DFT results

ordered In0.25Al0.75P0.25Sb0.75 (space group No. 160)
functional: DFT-LDA
lowest optical phonon frequency at Γ (imaginary shown as negative): 55.27 cm^-1

Yb3LuCo8 (space group P-4m2)
functional: HISS
net magnetic moment μ: 0.91 μ_B/atom

HgMn5S2Te4 (space group No. 156)
functional: GGA-PBEsol
remark: not the ground state
net magnetic moment μ: 2.02 μ_B/atom

MgIrRhAl (space group F-43m)
functional: HSE
remark: without LO-TO splitting
highest Γ-point phonon frequency: 362 cm^-1

ordered Sr0.5Ca0.5Ag2 (space group No. 8)
functional: SevenNet-l3i5 (machine-learned potential)
cell volume per atom: 25.3 Å3/atom

VAuBeO4 (space group No. 82), constrained to the BeAgVO4 lattice
functional: GGA-PBEsol
remark: without LO-TO splitting
highest Γ-point phonon frequency: 849 cm^-1

Sr3STe2 (space group No. 164)
functional: GGA-PBEsol
elastic constant C33: 64.29 GPa
elastic constant C44: 33.94 GPa
Hill-averaged Poisson ratio: 0.244
longitudinal sound speed in the polycrystalline material: 3.973 km/s
aggregate shear-wave velocity V_S: 2.313 km/s
elastic Debye temperature θ_D: 239.1 K

chalcopyrite cadmium silicon diphosphide, uniaxial strain ε = +1% along [100]
functional: DFT-LDA
cell volume per atom: 20.5 Å3/atom

ordered In0.4Ga0.4Al0.2As0.6P0.4 (space group No. 8)
functional: r²SCAN
remark: doubtful
orientationally averaged electronic relative permittivity ε_r,∞: 10.22
polarization-averaged long-wavelength refractive index: 3.197

tetragonal tungstia (space group No. 130), (001) biaxial strain, ε_∥ = +2%, ε_⊥ = 0
functional: MACE-MPA-0 (machine-learned potential)
maximum zone-centre phonon frequency ω_max of the modelled cell: 998.6 cm^-1
energy difference ΔE with respect to the unstrained lattice: 13.00 meV per atom
⟨σ_∥⟩ (tension positive): 8.321 GPa

HgSr2O2Cl2 (space group No. 12)
functional: HSE
calculated minimum direct band gap: 5.368 eV

SnHfO3 (space group R3m)
functional: r²SCAN
density: 8.063 g/cm^3
nearest-neighbor distance averaged over all atoms: 2.057 angstrom
a-axis length: 5.847 angstrom
unit-cell parameter c: 7.203 angstrom
Sn-site bond length averaged over the 3 nearest neighbours: 2.228 angstrom